DFT results

Within r2SCAN+rVV10, HgGaSbTe (R3m, rhombohedral) is found to have a CIELAB lightness of 69, a CIELAB a* (+ red, − green) of 2, a b* (CIELAB color) of 3 and a chroma C* of 3.
Within r2SCAN, beta-TiPt is found to have a CIELAB lightness of 64, a CIELAB a* (+ red, − green) of 12, a b* (CIELAB color) of 0.00 and a chroma C* of 12.
Within r2SCAN, Mg2Pd3Si (magnesium palladium silicide) (R-3m, rhombohedral) is found to have a CIELAB lightness of 83, a CIELAB a* (+ red, − green) of 0.00, a b* (CIELAB color) of 7 and a chroma C* of 7.
ScPd2Cu (Fm-3m) was studied in r2SCAN, where its CIELAB lightness equals 73, its CIELAB a* (+ red, − green) equals -3, its b* (CIELAB color) equals 0.00 and its chroma C* equals 3.
Within r2SCAN, the Fe-Rh-Ir compound FeRhIr (I4mm, tetragonal) is found to have a CIELAB lightness of 88, a CIELAB a* (+ red, − green) of 0.00, a b* (CIELAB color) of 1 and a chroma C* of 1.
Within r2SCAN, the Sr-Pt-Ga-Al compound SrPtGaAl2 (I4mm, tetragonal) is found to have a CIELAB lightness of 84, a CIELAB a* (+ red, − green) of -1, a b* (CIELAB color) of 10 and a chroma C* of 10.
NbVWMo (F-43m) was studied in r2SCAN, where its CIELAB lightness equals 81, its CIELAB a* (+ red, − green) equals 0.00, its b* (CIELAB color) equals 0.00 and its chroma C* equals 0.00.
SrAu2Te2 (strontium gold telluride) (P-3m1, trigonal) was studied in r2SCAN+rVV10, where its CIELAB lightness equals 66, its CIELAB a* (+ red, − green) equals 0.00, its b* (CIELAB color) equals -4 and its chroma C* equals 4.